First-principles data

HfO2(-111) (monoclinic, hydroxylated, 2.3 terminal OH nm⁻² + 2.3 bridging OH nm⁻²), surface O atom (bonded to 2 H and Hf; donating an H bond to O; level with the adsorbate-free surface's top heavy atom) beside reacted HfCl4 (split into Cl3Hf (on Hf and O) and Cl (on Hf)), at a coverage of 0.76/nm² / r2SCAN on r2SCAN+rVV10 geometries (remark: other products may be lower) / Bader charge of O (ground state): -1.30 e / Bader charge of O (with the core hole, counting its charge): -0.85 e